First-principles data

1. gas-phase reaction GaEt3 + NH3 → GaEt2(NH2) + C2H6: PBE0-D3(BJ) magnitude of the transition state's imaginary frequency 1507 cm-1, N-H distance in the transition state (breaking bond) 1.320 Å, Ga-C distance in the transition state (breaking bond) 2.267 Å, C-H distance in the transition state (forming bond) 1.429 Å, Ga-N distance in the transition state (forming bond) 2.006 Å
2. substitutional Mo at the Ni site 2.1 Å below the Al/Ni-terminated NiAl(110) surface: RPBE on rescaled rev-vdW-DF2 geometries (remark: the same calculation in rev-vdW-DF2 missed its lab check on pure metals) substitution energy (Mo taken from solid Mo, Ni returned to ferromagnetic solid Ni) 1.92 eV, segregation energy (from the like site 4.2 Å deep, negative if this site is favored) 0.29 eV
3. amorphous indium gallium zinc oxide with an atomic ratio of In:Ga:Zn = 5:1:3, O atom (bonded to 3 In and 1 Zn; 3.62 Å from the defect) at interstitial H (charge +1; as a hydroxyl; nearest metals Zn at 2.4 Å, In at 2.7 Å, In at 2.9 Å, In at 2.9 Å and In at 2.9 Å): r2SCAN (remark: not checked against measurements; a learned potential made the glass; includes a lasting rearrangement of the glass; without the cell's charged background, about 0.2 eV higher per unit of positive charge; with the core hole its sign may differ) initial-state O 1s binding-energy shift (relative to its element's mean in the defect-free film) 0.02 eV, initial-state O 1s binding-energy shift (relative to the same atom without the defect) -0.09 eV
4. interstitial O2 molecule in a-InGaZnO of composition In:Ga:Zn = 3:1:2, at a site beside a void where it rests at charge 0 as a triplet O2 molecule, with O bonded to no metal, and O bonded to no metal: HSE06 (remark: a learned potential made the glass; not checked against measurements, and a related check on crystals missed; one site in one model) effective correlation energy U 0.49 eV
5. gaseous CoI, name: cobalt monoiodide: PBE0-D3(BJ)//ωB97X-D3(BJ) (remark: not checked against measurements) vertical ionization energy 8.17 eV
6. gas-phase dissociative ionization e⁻ + Ta(NtBu)H2 → Ta(NtBu)H + H⁺ + 2 e⁻: PBE0-D3(BJ)//ωB97X-D3(BJ) (remark: not checked against measurements; a ground state's spin is unsure; lacks the spin-orbit correction) thermochemical threshold energy at 0 K 16.91 eV
7. aqueous Si(GeH3)(OH)2-GeH3 + NH2O⁻ reaction (Si–Ge cleavage, SiGe cluster model), 3 further explicit waters, etchant at 1 mol/L, associative path: ωB97M-V/SMD//B3LYP-D4 (remark: this method missed its lab check) Gibbs energy of the product complex relative to the separated reactants (25 °C) -103.3 kJ/mol
8. gaseous VO(OH)3, name: trihydroxooxovanadium: binary-encounter-Bethe (BEB) theory on Hartree-Fock orbitals with an ωB97M-V threshold (remark: not checked against measurements; Hartree-Fock's electronic state may differ from DFT's) total electron-impact ionization cross section at 12 eV 0.0262 Å², total electron-impact ionization cross section at 15 eV 0.286 Å², total electron-impact ionization cross section at 20 eV 1.83 Å², total electron-impact ionization cross section at 30 eV 4.74 Å², total electron-impact ionization cross section at 50 eV 7.65 Å², total electron-impact ionization cross section at 70 eV 8.77 Å²
9. cubic SrTiO3 in Pm-3m, N on O's site, in the growth that favours it most, with chemical potentials relative to the elements of -1.03 eV for N and -4.1 eV for O: r2SCAN with HSE06 band edges (remark: not checked against measurements) formation energy with Fermi level at valence band top (charge +3) -2.05 eV, formation energy with Fermi level at valence band top (charge +2) -0.96 eV, formation energy with Fermi level at valence band top (charge +1) 0.90 eV, formation energy with Fermi level at valence band top (charge 0) 2.21 eV, formation energy with Fermi level at valence band top (charge -1) 3.63 eV, formation energy with Fermi level in mid gap 1.97 eV
10. a 3-layer stack of H-MoTe2 in AbA BcB CbC stacking, sites lettered from the bottom, anions in capitals: r2SCAN+rVV10 (remark: not checked against measurements) share of the conduction band minimum on layer 2 from the bottom 45 %, share of the conduction band minimum on layer 3 from the bottom 26 %
11. gas-phase reaction Al(CH3O)I2 → AlI2 + CH3O: a collision-limit estimate on PBE0-D3(BJ) with Lindemann falloff (remark: not checked against measurements) log10 of an upper bound on the rate constant in s⁻¹ (300 °C, in 100 Pa of N2) -20.1
12. gaseous SnEt3: ωB97M-V//PBE0-D3(BJ) ground-state spin multiplicity 2
13. SiH(CH3)2(ads) on Co(0001): rev-vdW-DF2 shortest bond from adsorbate Si to surface Co 2.30 Å, shortest bond from adsorbate H to surface Co 1.58 Å, longest C-Si bond length within the adsorbate 1.90 Å, Si-H bond length within the adsorbate 1.75 Å
14. the gas-phase dissociative electron attachment e⁻ + GeF(OH)3 → GeF(OH)2 + OH⁻: ωB97M-V//ωB97X-D3(BJ) (remark: not checked against measurements) thermochemical threshold energy at 0 K 2.68 eV
15. gas-phase dissociation Hf(MeCp)2Me(OMe)⁺ → Hf(MeCp)2(OMe)⁺ + CH3: ωB97M-V//ωB97X-D3(BJ) (remark: not checked against measurements) dissociation energy at 0 K 0.59 eV
16. InGaZnO4 (amorphous, low density, 4.75 g/cm³), O atom (bonded to 1 In and 3 Zn; 3.37 Å from the defect) at an O vacancy holding one H (charge +1; as H on metal; the missing O was bonded to 3 In; nearest metals In at 1.9 Å, In at 2.1 Å, In at 2.1 Å, Zn at 3.2 Å and Zn at 3.4 Å): HSE06 on r2SCAN geometries (remark: such values missed their lab check; a learned potential made the glass) quadrupole coupling C_Q of ¹⁷O 3.34 MHz